ordered ZnSn0.75Si0.25As2 (C2, #5)
functional: PET-OMAD-S (machine-learned potential)
remark: without LO-TO splitting
highest zone-center phonon: 371 cm⁻¹